Computed values

formula  symmetry  case  theory  formation enthalpy [eV atom⁻¹]  measured
ZrSe5  Cmcm  -  vdW-DF3-opt2  -0.71  -
Zn2SnSiP4  I-4, no. 82  -  r²SCAN  -0.34  -
LaNi5In intermetallic  P6_3/mmc, no. 194  -  r²SCAN  -0.26  -
Cu2In2Se3S  C2, no. 5  -  r2SCANh  -0.63  -
Sc2CI2  R-3m, no. 166  -  r2SCAN+D4  -1.10  -
iron gallium carbide Fe6Ga2C  P4/mmm, no. 123  -  r²SCAN  -0.01  -
Hg2GeSe4  I-42m, no. 121  -  HSE06  -0.32  -
magnesium nickel oxide Mg2Ni3O8  C2/m, no. 12  treated as non-magnetic  r2SCAN+U  -1.29  -
ScMg2Sn intermetallic  P4/mmm, no. 123  -  r2SCAN+rVV10  -0.42  -
Cu2ZnGeTe2S2  C2  -  r2SCAN+rVV10  -0.35  -
scandium zirconium nitride Sc2ZrN3  C2/m, no. 12  -  r²SCAN  -2.15  -
orthorhombic BaCl2  Pnma, no. 62  -  optB86b-vdW  -2.84  formation enthalpy = -860.1 kJ/mol, or -2.971 eV/atom (298.15 K)
CaMgGeO4  Pnma, no. 62  -  r²SCAN  -2.69  -
lanthanum nickel indium boride La4Ni2InB6  R-3m, no. 166  -  r²SCAN  -0.53  -
Cu2MgGeTe4  I-4  -  r2SCAN+rVV10  -0.30  -
m-ZrO2  -  -  HSE06  -3.60  formation enthalpy = -3.78 eV/atom (monoclinic, 298 K)
B8O  Cm  -  r²SCAN  -0.57  -
nickel vanadium oxide NiV3O8  P1, no. 1  -  r2SCAN+U  -2.15  -
calcium tin hydride Ca3SnH2  Cmcm, no. 63  -  r²SCAN  -0.75  -
vanadium selenide V5Se4  I4/m, no. 87  treated as non-magnetic  r²SCAN  -0.73  -
B2 CoAl  Pm-3m, no. 221  -  optB88-vdW  -0.61  formation enthalpy = -26.4 kcal/mol (CsCl type)
Ti2CuSb3  P-4m2  -  r2SCAN+rVV10  -0.35  -
Sc2O2S  P6_3/mmc, no. 194  -  r²SCAN  -3.34  formation enthalpy = -1828 kJ/mol (hexagonal, 298 K)
GeSb2Te4  R3m, no. 160  -  r2SCAN+D4  -0.10  GeSb2Te4 (phase not stated): formation enthalpy = -92 kJ/mol
AgMgGaTe3  C2221  -  r²SCAN  -0.57  -
SrHg2In2 intermetallic  I4/mmm, no. 139  -  r2SCAN+rVV10  -0.44  -
yttrium platinum germanide YPt2Ge  Pnma, no. 62  -  r²SCAN  -1.10  -
NiAsO3  R3, no. 146  -  r2SCAN+U  -1.16  -
BiAsS3  Pnma  -  HSE06+D3  -0.25  -
hafnium titanium nitride HfTi5N5  C2/m, no. 12  -  r²SCAN  -1.81  -
TlPr3O6  Cmc21  -  r²SCAN  -2.88  -
Ru6Ga5Ge  P-3m1  -  r²SCAN  -0.32  -